First-principles data

Task: estimate the HSE12s result for Ga₂Al₄P₃Sb₃ in #115.
Answer: calculated band gap 1.09 eV

Task: estimate the EAM (force field) result for Ti₂Ag₅ in #139 (+0.75% axial strain in the [100] direction).
Answer: strain-induced change in total energy 0.232 meV atom⁻¹ and σ_uniaxial (tensile > 0) 0.556 GPa

Q: What does SCAN give for NaAuH2S2 in Pm (remark: doubtful: it includes the strain energy of another functional's geometry)?
A: The formation energy is -0.40 eV/atom.

Q: What does r2SCAN+D3(BJ) give for C₁₀H₂₄Cu₂N₄O₈ in #2 (pressurized to 1 GPa) (remark: not the ground state)?
A: The wavenumber of the lowest-lying optical phonon at the Brillouin zone centre (negative if imaginary) is 63.97 1/cm.

Q: What does r²SCAN give for Ga6NP5 in P3m1 (+1% biaxial strain in the (0001) plane)?
A: The lattice strain perpendicular to the (0001) planes is -0.451 %.

Task: estimate the r²SCAN result for CaSnS₂ in #227.
Answer: formation energy -1.38 eV/atom

Task: estimate the LDA result for C24H22N2O4 in P-1.
Answer: calculated direct band gap 1.848 eV

Task: estimate the r²SCAN result for Ba₂BiI in #166.
Answer: cell volume per atom 47.4 Å³/atom

Q: What does PBEsol give for Au₂HgSiSeTe₃ in #1 (remark: doubtful: the gap is so narrow that the bands may be inverted)?
A: The electron effective mass is 0.30 m_e.

Task: estimate the LDA result for Au₂SiSe₃ in #9.
Answer: calculated direct band gap 0.982 eV

Task: estimate the r²SCAN result for A15 Zr₃Au (-2% biaxial strain parallel to (110)).
Answer: N(E) within ~0.2 eV of EF 0.953 states/eV per atom, strain-induced change in total energy 10.52 meV atom⁻¹ and mean in-plane stress (negative in compression) -4.305 GPa

Task: estimate the r²SCAN result for CuAg3Zn2Si2S8 in P1 (+1% uniaxial strain along [010]).
Answer: cell parameter a 6.343 angstrom, cell parameter along the b axis 6.911 angstrom, c-axis lattice parameter 7.324 angstrom, theoretical density 4.296 g/cm³, mean distance to the closest neighbouring atom 2.238 angstrom and shortest S–neighbor distance in the first coordination shell 2.111 angstrom